First-principles data

We ran HSE06 on a Si dangling bond (backed by three C) with added Cl near the interface of SiO2 on the polar faces of 4H-SiC (model 2) (0.8 Å into the 4H-SiC from interface 1, the Si face, (0001), of 4H-SiC against SiO2) (remark: one site in one model; shallow levels aren't counted; a lower structure may be missing) and found that its energetically favored charge state across the whole 4H-SiC bandgap is 0.00 e.